Calculated properties

Calculations on CdIn2GeN4 (No. 121) with r2SCAN+rVV10 yield a magnetization M of 0.0 Bohr magnetons per atom. With r²SCAN, we obtain for MgAl3Si4 (Im-3m) a magnetization M of 0.0 Bohr magnetons per atom. With GGA-PBEsol, we obtain for Ca2Th4P5 (No. 164) a magnetization M of 0.0 Bohr magnetons per atom. Calculations on AgZn2O(BO3) (No. 61) with HSE yield a magnetization M of 0.0 Bohr magnetons per atom. Calculations on alumina (No. 33) with r²SCAN yield a magnetization M of 0.0 Bohr magnetons per atom. Calculations on Ge3As4 (No. 62) with HSE yield a magnetization M of 0.0 Bohr magnetons per atom. Calculations on Li2CuVS4 (Pma2) with r²SCAN yield a magnetization M of 0.0 Bohr magnetons per atom. Calculations on C54 TiSi2 (Fddd) with r²SCAN yield a magnetization M of 0.0 Bohr magnetons per atom. With r²SCAN, we obtain for Y6FeSb2 (No. 189) a magnetization M of 0.1 Bohr magnetons per atom. With r2SCAN+rVV10, we obtain for MgGe2F6 (No. 31) a magnetization M of 0.0 Bohr magnetons per atom. With r2SCAN+rVV10, we obtain for thallium gallium telluride (No. 140) a magnetization M of 0.0 Bohr magnetons per atom. With HSE, we obtain for CdZnO2 (Pmc21) a magnetization M of 0.0 Bohr magnetons per atom.